compound, symmetry, case, method, mean density of states in a window of roughly ±0.2 eV centred on EF [states/eV per atom]
In2AlN2P, "P3m1, trigonal", +2.25% shear strain between [11-20] and [1-100], DFT-HSE06, 0.058
C40 VSi2, P6222, -2% uniaxial strain along [0001], MVS, 0.464